Simulation summary

| crystal | case | theory | remark | direct multiphonon electron capture cross-section at 300 K, charge state 0 [cm²] |
|---|---|---|---|---|
| baddeleyite-type HfO2 | As substituting for O (As(O)), on the O site with 3 Hf neighbours at a mean 2.08 Å, net spin 1 μB at charge 0 and 0 μB at charge -1 | HISS + one-dimensional multiphonon theory with HSE06 coupling | one charge is never the lowest (negative U); such values missed their lab check badly, and real capture can be far faster | 1.4e-20 |